First-principles data

[G0W0@r2SCAN (with r2SCAN's spin-orbit coupling added)] LuSbO4 (space group I41/a): calculated smallest direct gap from G0W0 with spin-orbit coupling = 4.69 eV, calculated G0W0+SOC direct–fundamental gap difference = 0.00 eV
[G0W0@r2SCAN (with r2SCAN's spin-orbit coupling added)] elpasolite Cs2NaYBr6 (space group Fm-3m): calculated smallest direct gap from G0W0 with spin-orbit coupling = 7.05 eV, calculated G0W0+SOC direct–fundamental gap difference = 0.00 eV
[G0W0@r2SCAN (with r2SCAN's spin-orbit coupling added)] SrTaO2N (space group Ima2): calculated smallest direct gap from G0W0 with spin-orbit coupling = 2.68 eV, calculated G0W0+SOC direct–fundamental gap difference = 0.00 eV
[G0W0@r2SCAN (with r2SCAN's spin-orbit coupling added)] trigonal Rh3TeBr7 (space group P3m1): calculated smallest direct gap from G0W0 with spin-orbit coupling = 1.96 eV, calculated G0W0+SOC direct–fundamental gap difference = 0.00 eV
[G0W0@r2SCAN] orthorhombic (H3O)MgAlF6 (space group Ima2): calculated smallest direct gap from G0W0 with spin-orbit coupling = 12.70 eV, calculated G0W0+SOC direct–fundamental gap difference = 0.24 eV
[G0W0@r2SCAN (with r2SCAN's spin-orbit coupling added)] orthorhombic BaAlBO4 (space group Pna21): calculated smallest direct gap from G0W0 with spin-orbit coupling = 7.20 eV, calculated G0W0+SOC direct–fundamental gap difference = 0.00 eV
[G0W0@r2SCAN] K2NaAlH5 (space group C2): calculated smallest direct gap from G0W0 with spin-orbit coupling = 1.28 eV, calculated G0W0+SOC direct–fundamental gap difference = 0.00 eV
[G0W0@r2SCAN (with r2SCAN's spin-orbit coupling added)] trigonal KPtIO6 (space group P312): calculated smallest direct gap from G0W0 with spin-orbit coupling = 4.15 eV, calculated G0W0+SOC direct–fundamental gap difference = 0.03 eV
[G0W0@r2SCAN (with r2SCAN's spin-orbit coupling added)] Cs2Li4Te3 (space group I4/mmm): calculated smallest direct gap from G0W0 with spin-orbit coupling = 3.77 eV, calculated G0W0+SOC direct–fundamental gap difference = 0.02 eV
[G0W0@r2SCAN (with r2SCAN's spin-orbit coupling added)] TlNO2 (space group Amm2): calculated smallest direct gap from G0W0 with spin-orbit coupling = 4.17 eV, calculated G0W0+SOC direct–fundamental gap difference = 0.91 eV
[G0W0@r2SCAN (with r2SCAN's spin-orbit coupling added)] rhombohedral KIF6 (space group R3): calculated smallest direct gap from G0W0 with spin-orbit coupling = 8.10 eV, calculated G0W0+SOC direct–fundamental gap difference = 0.17 eV
[G0W0@r2SCAN (with r2SCAN's spin-orbit coupling added)] orthorhombic RbBi2F7 (space group Cmmm): calculated smallest direct gap from G0W0 with spin-orbit coupling = 5.57 eV, calculated G0W0+SOC direct–fundamental gap difference = 0.03 eV
[G0W0@r2SCAN (with r2SCAN's spin-orbit coupling added)] orthorhombic TlPbBiF6 (space group Imm2): calculated smallest direct gap from G0W0 with spin-orbit coupling = 6.08 eV, calculated G0W0+SOC direct–fundamental gap difference = 0.27 eV
[G0W0@r2SCAN (with r2SCAN's spin-orbit coupling added)] B2 CsF: calculated smallest direct gap from G0W0 with spin-orbit coupling = 9.81 eV, calculated G0W0+SOC direct–fundamental gap difference = 0.00 eV
[G0W0@r2SCAN (with r2SCAN's spin-orbit coupling added)] monoclinic double perovskite Sr2LuTaO6: calculated smallest direct gap from G0W0 with spin-orbit coupling = 5.81 eV, calculated G0W0+SOC direct–fundamental gap difference = 0.03 eV
[G0W0@r2SCAN (with r2SCAN's spin-orbit coupling added)] hexagonal PbF2 (space group P-62c): calculated smallest direct gap from G0W0 with spin-orbit coupling = 5.96 eV, calculated G0W0+SOC direct–fundamental gap difference = 0.00 eV
[G0W0@r2SCAN (with r2SCAN's spin-orbit coupling added)] Na2PdSe2 (space group Cmc21): calculated smallest direct gap from G0W0 with spin-orbit coupling = 2.20 eV, calculated G0W0+SOC direct–fundamental gap difference = 0.46 eV
[G0W0@r2SCAN (with r2SCAN's spin-orbit coupling added)] BiAs2Te3I3 (space group R3): calculated smallest direct gap from G0W0 with spin-orbit coupling = 1.02 eV, calculated G0W0+SOC direct–fundamental gap difference = 0.04 eV
[G0W0@r2SCAN (without spin-orbit coupling, for such light atoms)] betaII-Li3VO4: calculated smallest direct gap from G0W0 with spin-orbit coupling = 7.05 eV, calculated G0W0+SOC direct–fundamental gap difference = 0.07 eV
[G0W0@r2SCAN (with r2SCAN's spin-orbit coupling added)] SrBiO2Br (space group Cmcm): calculated smallest direct gap from G0W0 with spin-orbit coupling = 4.80 eV, calculated G0W0+SOC direct–fundamental gap difference = 0.07 eV
[G0W0@r2SCAN (with r2SCAN's spin-orbit coupling added)] orthorhombic Zn(OH)2 (space group P212121): calculated smallest direct gap from G0W0 with spin-orbit coupling = 6.16 eV, calculated G0W0+SOC direct–fundamental gap difference = 0.00 eV
[G0W0@r2SCAN (with r2SCAN's spin-orbit coupling added)] tetragonal SrHfO3 (space group I4/mcm): calculated smallest direct gap from G0W0 with spin-orbit coupling = 6.31 eV, calculated G0W0+SOC direct–fundamental gap difference = 0.02 eV
[G0W0@r2SCAN (with r2SCAN's spin-orbit coupling added)] tetragonal CaWO4 (space group I41/a): calculated smallest direct gap from G0W0 with spin-orbit coupling = 6.52 eV, calculated G0W0+SOC direct–fundamental gap difference = 0.00 eV
[G0W0@r2SCAN (with r2SCAN's spin-orbit coupling added)] double perovskite Sr2YSbO6: calculated smallest direct gap from G0W0 with spin-orbit coupling = 6.57 eV, calculated G0W0+SOC direct–fundamental gap difference = 0.07 eV